Computed values

formula & space group & system & theory & result \\
\hline
SrPtZnAs$_2$ & I$\bar{4}$m2, no. 119 & - & r2SCAN meta-GGA & mass per unit volume 7.992 g cm⁻³; mean nearest-neighbour (NN) spacing 2.706 Å; length of lattice vector a 4.111 Å; unit-cell parameter c 12.24 Å; average of the 4 shortest interatomic distances from the Pt site 2.561 Å \\
In$_8$C$_4$S$_2$TeSe & Imm2, no. 44 & - & GGA-PBEsol & mass per unit volume 7.247 g cm⁻³; mean nearest-neighbour (NN) spacing 2.489 Å; length of lattice vector a 3.588 Å; unit-cell parameter b 25.36 Å; unit-cell parameter c 6.233 Å; d$_{avg}$ (In site to first-shell neighbours) 2.518 Å \\
HfFe$_2$Al & P4/mmm, no. 123 & P4/mmm order with 67% unlike pairs & GGA-PBEsol & mass per unit volume 9.998 g cm⁻³; mean nearest-neighbour (NN) spacing 2.577 Å \\
CeWO$_4$ & C2/c, no. 15 & - & GGA-PBEsol & mass per unit volume 8.457 g cm⁻³; mean nearest-neighbour (NN) spacing 1.979 Å; length of lattice vector a 6.757 Å; unit-cell parameter b 11.30 Å; unit-cell parameter c 5.074 Å; lattice parameter β (conventional cell) 128.1 degrees \\